{"formula": "Sc2PtBe3", "sg": "P63/mmc", "xc": "a learned potential, on a structure that the potential relaxed and DFT didn't", "MLIP-relaxed volume (no DFT relaxation) [A^3/atom]": 13.67, "MLFF formation energy E_form of the MLFF-optimised structure without DFT re-optimisation [eV/atom]": -0.541, "ML-potential decomposition energy (negative if stable, structure relaxed by the potential and not by DFT) [meV per atom]": 45}
{"formula": "intermetallic Ti3Ru4Bi2", "sg": "#139", "xc": "a learned potential, on a structure that the potential relaxed and DFT didn't", "MLIP-relaxed volume (no DFT relaxation) [A^3/atom]": 17.29, "MLFF formation energy E_form of the MLFF-optimised structure without DFT re-optimisation [eV/atom]": -0.459, "ML-potential decomposition energy (negative if stable, structure relaxed by the potential and not by DFT) [meV per atom]": 60}